Compound & Symmetry & Case & Theory & Remark & Result \\
\hline
ZrCp2Cl adsorbed on Al-terminated D023-ZrAl3(110) & - & - & rev-vdW-DF2 & some starts fell apart, so it may be short-lived & shortest adsorbate-to-substrate Zr–Al bond distance 2.94 Å; shortest adsorbate-to-substrate Cl–Al bond distance 2.47 Å; length of the longest Zr-C bond within the adsorbed species 2.52 Å; longest carbon-carbon bond length in the adsorbate 1.43 Å; Zr–Cl bond distance in the adsorbate 2.53 Å \\
CH$_{3}$ on Al/Ni-terminated NiAl(110) with 22.4 preadsorbed Ni atoms per nm² & - & periodic surface cell of 0.94 square nanometres & rev-vdW-DF2 & the surface itself rearranges; the program warned about an electronic state; the layer rearranges into a lower form than its reference & shortest adsorbate-to-substrate C–Ni bond distance 2.00 Å; length of the longest C-H bond within the adsorbed species 1.12 Å \\
monoclinic hafnium(IV) oxide & P2$_{1}$/c & pair made of a magnesium atom occupying a hafnium lattice site and an interstitial copper atom, defect charge of -3 & r²SCAN & such values missed their lab check & O 1s BE(defective) − BE(pristine), initial state only, single atom, higher-valued of 2 kinds of site at 3.1 Å from the defect centre -0.48 eV; initial-state O 1s core-level binding-energy shift relative to the perfect crystal (single atom 3.2 Å from the defect center, lower value of the 2 inequivalent sites at that distance) -0.94 eV; O 1s BE(defective) − BE(pristine), initial state only, single atom, higher-valued of 2 kinds of site at 3.2 Å from the defect centre -0.48 eV; initial-state O 1s BE shift vs. pristine bulk (one atom, 3.3 Å from defect center) -0.55 eV; initial-state O 1s BE shift vs. pristine bulk (one atom, 3.7 Å from defect center) -0.66 eV; initial-state O 1s BE shift vs. pristine bulk (one atom, 4.1 Å from defect center) -0.81 eV \\
Al$_{3}$Os$_{2}$ & I4/mmm & unsupported 1.1-nm-thick nanosheet with (110) faces, made, at 300 K, for charge transport in the [1$\bar{1}$$\bar{1}$] direction in a slab of 5 atomic planes & RPBE on rescaled r²SCAN geometries & not checked against measurements & width-normalized ballistic conductance 6.91 G₀/nm; ballistic conductance per unit cross-sectional area 0.482 ×10¹⁵ S/m²; ratio of ballistic conductance per cross-sectional area to that of the bulk 1.61; bulk-normalized conductivity (CRTA, same τ as bulk) 1.23 \\